| Compound | Space group | Theory | Cell volume per atom [Å3/atom] |
|---|---|---|---|
| titanium tantalum phosphide (Ti<sub>3</sub>Ta<sub>3</sub>P<sub>2</sub>) | #42 | PBE | 15.9 |